Simulation summary

crystal  symmetry  system  functional  lattice strain perpendicular to the (0001) planes [%]
NbWO4  P-6m2  +1.5% biaxial strain in the (0001) plane  PBE+D3(BJ)  -0.654
SSeZn₂  No. 156  +1% equibiaxial strain in (0001)  PBEsol  -0.615